We ran optB86b-vdW on W6ReMo (Pmmm) (2 + 2 superlattice) (remark: doubtful: differences from other cells or methods may come from unequal k-meshes, smearings or other settings) and found that its density of states within about 0.4 eV of the Fermi energy is 0.638 states/eV per atom.
We ran RPBE on Hf2Co4SiGe (P4/mmm) (1 + 1 superlattice) and found that its density of states within about 0.4 eV of the Fermi energy is 0.759 states/eV per atom.